DFT results

Q: What does HSE06 give for Sc2Ni2Sn (space group Cmmm)?
A: The formation energy is -0.6 eV/atom.

Task: estimate the HSE06 result for Te (space group P3121) (+3% shear strain between [0001] and [1-100]).
Answer: computed smallest direct gap 1.004 eV, energy relative to the unstrained cell 2.454 meV/atom and shear stress 0.770 GPa
When unstrained Te (P3121) is measured, the band gap is 0.33 eV (0 K).

Q: What does SevenNet-l3i5+D3(BJ) (machine-learned potential) give for rhombohedral GeSbS₃ (space group R-3)?
A: The volume is 23 Å³/atom.

Task: estimate the HSE06 result for monoclinic SnIn₄O₈ (space group C2/m).
Answer: volume 14 Å³/atom